Calculated properties

According to DFT (r2SCAN), a neutral F interstitial in Ga3AsN2 [Cmc21] (36-atom cell) has a largest shift of a host atom of 0.330 Å. According to DFT-PBE, a neutral F interstitial in SnGeO4 [Cmmm] (24-atom cell) has a largest shift of a host atom of 0.917 Å. According to DFT-PBE, neutral interstitial hydrogen in Ga2NP [R3m, No. 160] (28 atoms/cell) has a largest shift of a host atom of 0.641 Å. According to DFT-PBE, neutral interstitial oxygen in rhombohedral GeSe (32 atoms/cell) has a largest shift of a host atom of 0.841 Å. According to DFT (LDA), neutral interstitial hydrogen in yttrium scandium nitride (YSc5N6) [P-3m1, No. 164] (36 atoms/cell) has a largest shift of a host atom of 0.128 Å. According to DFT-PBEsol, neutral interstitial iron in manganese iron titanium oxide (MnFeTi2O6) [R3, No. 146] (40 atoms/cell) (remark: not the ground state) has a largest shift of a host atom of 0.390 Å. According to DFT-PBE, neutral interstitial carbon in intermetallic HfZrMo4 [F-43m, No. 216] (24 atoms/cell) has a largest shift of a host atom of 0.525 Å. According to DFT (r2SCAN), a neutral H interstitial in NbTi3O8 [Cmmm] (24-atom cell) has a largest shift of a host atom of 0.233 Å.